rhombohedral GaInZnO4 (#160), Fe_Ga defect
functional: r²SCAN with HSE06 band edges
emission width at 300 K (electron capture at charge +1): 0.65 eV

monoclinic HfO2 (#14), Pd_i defect
functional: DD-RSH-CAM
emission width at 300 K (hole capture at charge +1): 0.78 eV

Pr2O2Te (I4/mmm), interstitial Pr
functional: r²SCAN with HSE06 band edges
emission width at 300 K (hole capture at charge +2): 0.45 eV

orthorhombic SrO2H2 (#62), Na_Sr defect
functional: r²SCAN with HSE06 band edges
remark: further charges may be stable
emission width at 300 K (electron capture at charge 0): 1.03 eV